AgLi5AlSn (R3m), -0.8% [0001] uniaxial strain by PBEsol -> mean transverse strain 0.086 %
Co4GeSi3 (R3) by PET-MAD-S 1.6 (machine-learned potential) -> volume 10.8 Å³ per atom
PbSnO2 (P4mm), (001)-plane biaxial strain: +2.4% by HSE06@PBE -> computed band gap 1.53 eV
Co4NiSi10 (R-3m), sheared by +1.5% between the [1-100] and [0001] axes by r²SCAN -> mean distance to the nearest neighbour 2.285 Å, shortest distance from Ni to its first shell of neighbours 2.313 Å, longest distance from Ni to its first shell of neighbours 2.359 Å